Calculated properties

Crystal  Symmetry  System  Theory  Remark  Result
chalcopyrite copper aluminum disulfide  -  iridium-for-aluminum substitution, on 1 of 8 sublattice sites  r2SCAN meta-GGA  -  a-axis lattice constant 5.281 angstrom; lattice constant c 10.54 angstrom; average distance from the dopant site to its 4 nearest neighbors 2.307 angstrom; ΔV/V (per-atom volumes) 0.017 %
tetragonal InBi (indium bismuthide)  P4/nmm, tetragonal  tellurium-for-indium substitution, on 1 of 16 sublattice sites  DFT (PBEsol)  doubtful: it relaxed to a cell whose proportions differ from the given one's by over 8%  density of electronic states g(E) within roughly 0.4 eV on either side of the Fermi level 0.395 states/eV per atom
(110) tetragonal ordered Hf0.5Zr0.5Ag surface  P4mm, tetragonal  9.7 Å slab  HSE06 hybrid DFT  -  vacuum work function 4.25 eV
tetragonal ordered Sn0.25Si0.75O2  P-4m2, tetragonal  -  r2SCAN meta-GGA  doubtful: the cell and its end members may not have kept one structure  alloy formation enthalpy from the Fd-3m parent compounds SiO2 and SnO2 34.26 meV per atom
monoclinic WCl4 (tungsten tetrachloride)  C2/m, monoclinic  -  SCAN+rVV10  -  mean atomic volume 22.9 Å3/atom
(110) orthorhombic Rb2TeSe2 surface  Cmc21, orthorhombic  12.7 Å slab  HSE06 hybrid DFT  -  mean nearest-neighbor separation 2.932 angstrom; film thickness (nucleus to nucleus) 12.28 angstrom; smallest interatomic separation 2.522 angstrom
orthorhombic ZnIn2Se2S2  Cmm2, orthorhombic  -  vdW-DF-C09  -  mean atomic volume 24.9 Å3/atom
monoclinic CoAsP  P21/c, monoclinic  -  MACE-MPA-0 (machine-learned potential)  -  Voigt–Reuss–Hill shear modulus 98.56 GPa; VRH Young's modulus 245.7 GPa; highest Γ-point phonon frequency of the simulation cell 403.9 1/cm; VRH Poisson's ratio 0.247; v_L (polycrystal) 6.798 km s⁻¹; speed of sound (shear waves, polycrystal) 3.942 km s⁻¹
La3AgO6  P2/m  (110) surface, 12.7 Å film  r2SCAN+D3(BJ)-ATM  -  electron affinity χ 4.20 eV
(100) orthorhombic Pb3CdS4 surface  Imm2, orthorhombic  8.1 Å slab  DFT (PBEsol)  -  calculated smallest valence-to-conduction band gap at the same k-point 1.475 eV
(110) cubic Ti2MoAu surface  Fm-3m, cubic  4.5 Å slab  optB88-vdW  -  density of electronic states g(E) within roughly 0.2 eV on either side of the Fermi level 1.091 states/eV per atom
tetragonal ordered In0.6Ga0.4P0.8As0.2  I-4m2, tetragonal  cadmium-for-indium substitution (next to 2 As and 2 P), on 1 of 9 sublattice sites  HSE06 hybrid DFT  doubtful: it includes the strain energy of another functional's geometry  substitution energy 1.21 eV
(100) tetragonal TaRuRhGe surface  I-4m2, tetragonal  6.0 Å slab  r2SCAN meta-GGA  -  density of electronic states g(E) within roughly 0.2 eV on either side of the Fermi level 0.780 states/eV per atom
hexagonal NiSn  P6/mmm, hexagonal  -  r2SCAN meta-GGA  -  a-axis lattice constant 5.261 angstrom; lattice constant c 4.268 angstrom; ρ 8.640 g/cm^3; mean nearest-neighbor separation 2.621 angstrom; smallest interatomic separation 2.619 angstrom
trigonal TaSn4Se10  P-3m1, trigonal  neutral vacant tin site (site 2 of 2), 45-site supercell  HISS  doubtful: the cells may differ in a second way, such as a distortion that only some of them made, so their differences needn't come from the stated change  density of electronic states g(E) within roughly 0.4 eV on either side of the Fermi level 0.071 states/eV per atom
MnAuO3  P21/m  (100) surface, 17.8 Å film  r2SCAN+rVV10  not the ground state  maximum local spin moment 3.381 Bohr magnetons
CaAg2  Imma  neutral Ag vacancy, 24-atom cell, Ag-rich  optB88-vdW  doubtful: it includes the strain energy of another functional's geometry  ΔE_f 0.69 eV
triclinic Na2BSO4F3  P-1, triclinic  nitrogen-for-oxygen substitution (site 2 of 4), dopant: N, 4.17%  DFT (PBEsol)  doubtful: the cell isn't fully relaxed  total spin moment per cell 1 Bohr magnetons; maximum local spin moment 0.479 Bohr magnetons
(110) tetragonal CrTaC2 surface  P4/mmm, tetragonal  10.8 Å slab  r2SCAN meta-GGA  doubtful  vacuum work function 4.05 eV
hexagonal IrAl3  P63/mmc, hexagonal  gallium-for-aluminum substitution (11-fold site), dopant: Ga, 4.17%  HSE06 hybrid DFT  -  density of electronic states g(E) within roughly 0.4 eV on either side of the Fermi level 0.174 states/eV per atom
monoclinic LuNbO4 (lutetium niobate)  C2/m, monoclinic  (001)-oriented surface, 13.5 Å slab  HSE06 hybrid DFT  -  calculated electronic band gap 4.78 eV
tetragonal W6Mo  I4/mmm, tetragonal  -  EAM (force field)  -  lowest q = 0 optical phonon frequency ν_opt (minus sign if imaginary) 79.64 1/cm
Bi2O2Te  I4/mmm  N substituting for Te, 1 in 5  DFT (PBEsol)  doubtful: a missing or small moment may come from starting with too little spin, or none  substitution energy 5.24 eV
monoclinic Li2YBiTe4  P2/m, monoclinic  neutral tellurium self-interstitial, 32-atom cell, chemical potentials of the pure elements  PET-OMat-S (machine-learned potential)  -  ΔE_f 1.61 eV
cubic Na16Ba6N  Im-3m, cubic  neutral antisite barium on the sodium sublattice (8-fold site), 46-atom cell, chemical potentials of the pure elements  r2SCAN meta-GGA  -  ΔE_f 0.33 eV
rhombohedral Pd3AuSn6  R-3m, rhombohedral  -  TM  -  density of electronic states g(E) within roughly 0.2 eV on either side of the Fermi level 0.346 states/eV per atom
orthorhombic BaCa2Au2  Cmc21, orthorhombic  lanthanum-for-barium substitution, on 1 of 6 sublattice sites  DFT (PBEsol)  -  density of electronic states g(E) within roughly 0.4 eV on either side of the Fermi level 0.741 states/eV per atom
monoclinic IrNiCu5  Cm, monoclinic  -  r2SCAN meta-GGA  -  calculated electronic band gap 0.00 eV
tetragonal Pd14SnSb  P4/mmm, tetragonal  neutral antisite tin on the palladium sublattice (site 4 of 5), 32-atom cell, chemical potentials of the pure elements  DFT-LDA  doubtful: it includes the strain energy of another functional's geometry  ΔE_f -2.49 eV
rhombohedral CaNi4O8  R-3m, rhombohedral  -  PBEsol+DMFT  -  largest lasting magnetic moment of any d shell in the paramagnetic regime 1.731 Bohr magnetons; largest instantaneous d-shell magnetic moment 1.810 Bohr magnetons
cubic YPd7  Fm-3m, cubic  -  r2SCAN+SOC  doubtful  density of electronic states g(E) within roughly 0.4 eV on either side of the Fermi level 1.017 states/eV per atom
(100) orthorhombic NbFe4B2 surface  Cmmm, orthorhombic  5.0 Å slab  MACE-MPA-0 (machine-learned potential)  -  γ_surf 2.68 J m⁻²